compound, symmetry, case, method, remark, result
Ga₂SSeTe, Cc, "As dopant on a Se site, 1 in 6", r2SCAN, -, "lattice parameter a 11.81 Å; b 6.885 Å; unit cell dimension c 7.701 Å; ⟨dNN⟩ (dopant site, 3-fold coordination) 2.438 Å; change in average atomic volume -0.663 %"
Mo₃Si₄, I4/mmm, -, r2SCAN, -, lattice parameter a 3.187 Å; unit cell dimension c 18.89 Å; volumetric mass density 6.924 g/cm^3; mean nearest-neighbour (NN) spacing 2.578 Å; average distance between Mo and its 10 nearest neighbours 2.668 Å
Cr₂TiW₂N₅, P3m1, "B dopant on a N site (site 1 of 5), 1 in 20", PBEsol, doubtful, "lattice parameter a 2.802 Å; unit cell dimension c 13.51 Å; ⟨dNN⟩ (dopant site, 6-fold coordination) 2.142 Å; change in average atomic volume 0.621 %"
Sb₂Se₂Te, R3m, "Hg dopant on a Sb site (next to 3 Se and 3 Te), 1 in 14", rVV10, -, "lattice parameter a 4.204 Å; ⟨dNN⟩ (dopant site, 6-fold coordination) 3.101 Å; change in average atomic volume -0.540 %"
HfW₂O₈, P3̄m1, "Ta dopant on a W site, 1 in 6", r2SCAN, -, "lattice parameter a 5.870 Å; unit cell dimension c 6.158 Å; ⟨dNN⟩ (dopant site, 4-fold coordination) 1.848 Å; change in average atomic volume 0.649 %"
In₂Al, C2/c, -, r2SCAN, -, lattice parameter a 8.914 Å; b 7.035 Å; unit cell dimension c 5.660 Å; volumetric mass density 6.085 g/cm^3; mean nearest-neighbour (NN) spacing 2.935 Å; conventional unit cell angle β 127.9 deg
ScBiS₂, -, "(010) thin film, about 7 Å thick ({11-20} on the underlying hexagonal axes)", PBEsol, -, lattice parameter a 6.294 Å; b 8.616 Å; mean nearest-neighbour (NN) spacing 2.530 Å; thickness d from the bottommost to the topmost atom 5.654 Å
Ti₂GeN, R3̄m, "Si dopant on a Ge site, 1 in 7", r2SCAN, -, "lattice parameter a 3.026 Å; unit cell dimension c 19.50 Å; ⟨dNN⟩ (dopant site, 12-fold coordination) 2.843 Å; change in average atomic volume -0.493 %"
Mg₄HfSnO₈, F4̄3m, "Bi dopant on a Sn site, 1 in 4", r2SCAN, -, "lattice parameter a 8.621 Å; ⟨dNN⟩ (dopant site, 4-fold coordination) 2.108 Å; change in average atomic volume 1.154 %"
SrHf₂₉Si₁₈, Cm, -, r2SCAN, -, lattice parameter a 13.56 Å; b 13.72 Å; unit cell dimension c 9.610 Å
Pd₁₅PtGe₈Si₈, I4mm, -, r2SCAN, -, lattice parameter a 9.742 Å; unit cell dimension c 10.11 Å
LaIrCu, C2/m, -, r2SCAN, -, lattice parameter a 9.210 Å; b 5.679 Å; unit cell dimension c 5.018 Å
Sr₂Au₇Zn, P4̄m2, -, r2SCAN, -, lattice parameter a 4.163 Å; unit cell dimension c 12.79 Å
Ca₃ZrPd₄, P4/mmm, -, r2SCAN, -, lattice parameter a 3.433 Å; unit cell dimension c 14.27 Å
Ti₃NbGe₅Si₃, P2, -, r2SCAN, -, lattice parameter a 4.940 Å; b 8.502 Å; unit cell dimension c 5.002 Å
CuO, P42/mmc, "Pd substituting for Cu, 5% Pd", r2SCAN, -, "lattice parameter a 2.903 Å; unit cell dimension c 5.133 Å; ⟨dNN⟩ (dopant site, 4-fold coordination) 2.029 Å; change in average atomic volume 0.810 %"
anti-CdI2-type Ti₂O, P3̄m1, "Nb dopant on a Ti site, 1 in 18", r2SCAN, -, "lattice parameter a 2.962 Å; unit cell dimension c 4.839 Å; ⟨dNN⟩ (dopant site, 3-fold coordination) 2.212 Å; change in average atomic volume 0.727 %"
CsNaSb, I4/mmm, "Si dopant on a Sb site, 1 in 10", r2SCAN, -, "lattice parameter a 5.518 Å; unit cell dimension c 16.50 Å; ⟨dNN⟩ (dopant site, 5-fold coordination) 2.955 Å; change in average atomic volume -0.796 %"
Ti₂CrIr₂CoGa₂, P4̄m2, "Cu dopant on a Cr site, 1 in 4", r2SCAN, -, "lattice parameter a 4.280 Å; unit cell dimension c 6.066 Å; ⟨dNN⟩ (dopant site, 8-fold coordination) 2.602 Å; change in average atomic volume -0.012 %"
Sc5GeTe5, P-1, "Br substituting for Te (site 3 of 3), 1 in 15", r2SCAN, -, "lattice parameter a 5.791 Å; b 7.099 Å; unit cell dimension c 8.182 Å; ⟨dNN⟩ (dopant site, 5-fold coordination) 3.015 Å; change in average atomic volume -0.506 %"
Ti₆Ir₇Al₁₆, Fm3̄m, "Mn dopant on an Ir site (site 1 of 2), 1 in 7", r2SCAN, -, "lattice parameter a 12.08 Å; ⟨dNN⟩ (dopant site, 8-fold coordination) 2.512 Å; change in average atomic volume 0.067 %"
BaPtN, P4₂/mmc, "Au dopant on a Pt site, 1 in 8", r2SCAN, -, "lattice parameter a 3.878 Å; unit cell dimension c 8.434 Å; ⟨dNN⟩ (dopant site, 2-fold coordination) 1.970 Å; change in average atomic volume 0.599 %"
Zn₆S₅Se, R3, -, HSE06, -, lattice parameter a 6.693 Å; unit cell dimension c 19.00 Å; volumetric mass density 4.268 g/cm^3; mean nearest-neighbour (NN) spacing 2.358 Å; average distance between Zn and its 4 nearest neighbours 2.370 Å
PrOI, Cmme, "Br dopant on an I site, 1 in 8", rVV10, -, "lattice parameter a 5.816 Å; b 5.819 Å; unit cell dimension c 9.031 Å; ⟨dNN⟩ (dopant site, 17-fold coordination) 3.810 Å; change in average atomic volume -1.286 %"
chalcopyrite CuGaSe₂, I4̄2d, "Si dopant on a Ga site, 10% Si", r2SCAN, -, "lattice parameter a 5.612 Å; unit cell dimension c 11.14 Å; ⟨dNN⟩ (dopant site, 4-fold coordination) 2.438 Å; change in average atomic volume 0.443 %"
Cs2TlAs, P21/m, "Hg substituting for Tl, 12.5% Hg", r2SCAN, -, "lattice parameter a 8.264 Å; b 5.077 Å; unit cell dimension c 8.517 Å; ⟨dNN⟩ (dopant site, 3-fold coordination) 2.951 Å; change in average atomic volume -0.009 %"
PtPd3, P-6m2, "Au substituting for Pt, 11.1% Au", r2SCAN, -, "lattice parameter a 2.759 Å; unit cell dimension c 9.148 Å; ⟨dNN⟩ (dopant site, 12-fold coordination) 2.795 Å; change in average atomic volume 0.382 %"
gamma-GaSe, R3m, "V substituting for Ga (site 2 of 2), 7.14% V", r2SCAN+rVV10, -, "lattice parameter a 3.765 Å; unit cell dimension c 24.11 Å; ⟨dNN⟩ (dopant site, 4-fold coordination) 2.468 Å; change in average atomic volume 0.532 %"
IrSnSe, P2₁/c, "In dopant on a Sn site, 1 in 12", r2SCAN, -, "lattice parameter a 6.435 Å; b 6.387 Å; unit cell dimension c 6.462 Å; ⟨dNN⟩ (dopant site, 4-fold coordination) 2.737 Å; change in average atomic volume 0.102 %"
CsPbBr₃, R3̄c, "Ga dopant on a Pb site, 1 in 6", r2SCAN, -, "lattice parameter a 8.301 Å; unit cell dimension c 19.85 Å; ⟨dNN⟩ (dopant site, 6-fold coordination) 2.738 Å; change in average atomic volume -3.615 %"
CrRhAs, P31m, "vanadium dopant on a Cr site, 1 in 9", r2SCAN, not the ground state, "lattice parameter a 6.467 Å; unit cell dimension c 3.732 Å; ⟨dNN⟩ (dopant site, 11-fold coordination) 2.823 Å; change in average atomic volume -0.029 %"
ZrNbW4, F-43m, "Ta substituting for Zr, 1 in 4", r2SCAN, -, "lattice parameter a 7.532 Å; ⟨dNN⟩ (dopant site, 16-fold coordination) 3.146 Å; change in average atomic volume -0.811 %"